Simulation summary

r2SCAN+rVV10 run on cluster of 5 W atoms on TiN(111) where the next N layer is replaced in full by O, lowest form found, unreacted with the surface (remark: this method missed its lab check; rests on an intact structure that is metastable against reacting with the surface; an idealized termination) finished: energy to split into supported clusters of 3 and 2 atoms = 3.97 eV
r2SCAN meta-GGA run on the 180° domain wall on (010) in polar orthorhombic (Pca21) HfO2, with the tetragonal pattern kept and the polar layers shifted by half a cell, strained across the polar axis by 0% along a and +3% along b (remark: not checked against measurements) finished: domain wall formation energy per unit area = 318.3 mJ/m², DW motion barrier for a uniform one-step displacement of the whole wall, O confined to its cation tetrahedron = 24.5 mJ/m², ΔP across the wall (O staying in its cation tetrahedron) = 95.7 μC/cm²